| Crystal | Symmetry | Theory | Result |
|---|---|---|---|
| Mg(BF4)2 | C2/m | r²SCAN+rVV10 | nearest-neighbour bond length d(B–F) 1.34 Å; nearest-neighbour bond length d(Mg–F) 1.96 Å |
| Sc$_{2}$Mg$_{2}$Tc | I4/mmm | DFT-r2SCAN | nearest-neighbour bond length d(Sc–Tc) 2.78 Å; first-neighbor distance r(Mg–Mg) 3.09 Å |
| Zn3MnFe8O16 | P-4m2 | r²SCAN+U | nearest-neighbour bond length d(Zn–O) 1.97 Å; nearest-neighbour bond length d(Mn–O) 2.00 Å; nearest-neighbour bond length d(Fe–O) 2.03 Å |
| C24H22ClNO3 | P1 | r²SCAN+rVV10 | nearest-neighbour bond length d(H–N) 1.02 Å; nearest-neighbour bond length d(C–H) 1.08 Å; nearest-neighbour bond length d(C–O) 1.21 Å; first-neighbor distance r(C–C) 1.35 Å; nearest-neighbour bond length d(C–Cl) 1.74 Å |
| K₃Ce₃UTe₈ | #166 | r²SCAN+rVV10 | nearest-neighbour bond length d(U–Te) 3.10 Å; nearest-neighbour bond length d(Ce–Te) 3.20 Å; nearest-neighbour bond length d(K–Te) 3.50 Å |
| K$_{3}$Sr$_{2}$NpO$_{6}$ | C2/m | r²SCAN+U | nearest-neighbour bond length d(Np–O) 2.17 Å; nearest-neighbour bond length d(Sr–O) 2.53 Å; nearest-neighbour bond length d(K–O) 2.72 Å |
| Mn$_{5}$CrO$_{12}$ | C2/m | r²SCAN+U+rVV10 | nearest-neighbour bond length d(Mn–O) 1.90 Å; nearest-neighbour bond length d(Cr–O) 1.91 Å |
| RbAu$_{3}$Se$_{2}$ | P$\bar{3}$m1 | r²SCAN+rVV10 | nearest-neighbour bond length d(Au–Se) 2.46 Å; nearest-neighbour bond length d(Rb–Se) 3.62 Å |
| HfPd$_{7}$ | Fm$\bar{3}$m | DFT-r2SCAN | nearest-neighbour bond length d(Hf–Pd) 2.79 Å; first-neighbor distance r(Pd–Pd) 2.79 Å |
| Y$_{2}$Co$_{2}$Ga$_{3}$ | C2/m | DFT-r2SCAN | nearest-neighbour bond length d(Co–Ga) 2.42 Å; nearest-neighbour bond length d(Y–Co) 2.85 Å |
| eta-Zr$_{4}$Ru$_{2}$N | - | DFT-r2SCAN | nearest-neighbour bond length d(Zr–N) 2.30 Å; nearest-neighbour bond length d(Zr–Ru) 2.70 Å |
| CsTlTiO$_{3}$ | Cmcm | DFT-r2SCAN | nearest-neighbour bond length d(Ti–O) 1.74 Å; nearest-neighbour bond length d(Tl–O) 2.50 Å; nearest-neighbour bond length d(Cs–O) 3.06 Å |
| Ba$_{3}$ScP$_{3}$ | Pnma | r²SCAN+rVV10 | nearest-neighbour bond length d(Sc–P) 2.56 Å; nearest-neighbour bond length d(Ba–P) 3.18 Å |
| Cs₂CeBi₂S₆ | #12 | r²SCAN+rVV10 | nearest-neighbour bond length d(Ce–S) 2.73 Å; nearest-neighbour bond length d(Bi–S) 2.82 Å; nearest-neighbour bond length d(Cs–S) 3.48 Å |
| IrAu$_{3}$Zn$_{4}$ | P4/mmm | DFT-r2SCAN | nearest-neighbour bond length d(Ir–Zn) 2.60 Å; nearest-neighbour bond length d(Au–Zn) 2.72 Å |
| Sc2Ir3Si4 | Cmce | DFT-r2SCAN | nearest-neighbour bond length d(Ir–Si) 2.40 Å; nearest-neighbour bond length d(Sc–Si) 2.83 Å |